Simulation summary

silicon-I, Zn_i, in its lowest form at each charge by DD-r2SCAN -> one third of the trace of the isotropic elastic dipole tensor, Tr(P)/3, in the +1 charge state with the Fermi energy at the valence-band edge (positive if the defect expands the lattice) 6.3 eV
B2 ruthenium aluminide, Y_Ru by r2SCAN (remark: not checked against measurements) -> principal value of the isotropic elastic dipole tensor, P (positive = expansive) 20.0 eV
Mo in Im-3m, Hf on Mo's site by PBEsol (remark: this method missed its lab check) -> principal value of the isotropic elastic dipole tensor, P (positive = expansive) 6.8 eV
B2 nickel monoaluminide in No. 221, Li_Al by RPBE (remark: not checked against measurements) -> principal value of the isotropic elastic dipole tensor, P (positive = expansive) -1.1 eV
3C-silicon carbide, P_Si, in its lowest form at each charge by HSE06 (remark: not checked against measurements) -> one third of the trace of the isotropic elastic dipole tensor, Tr(P)/3, in the +1 charge state with the Fermi energy at the valence-band edge (positive if the defect expands the lattice) -3.8 eV